Calculated properties

Task: estimate the DFT-PBEsol result for Sn2ZnNiO6 in R3.
Answer: D_calc 6.786 g/cm^3, mean nearest-neighbour distance 2.033 Å, cell parameter a 5.282 Å, c-axis lattice parameter 13.90 Å and average distance from the Ni site to its 6 nearest neighbors 2.079 Å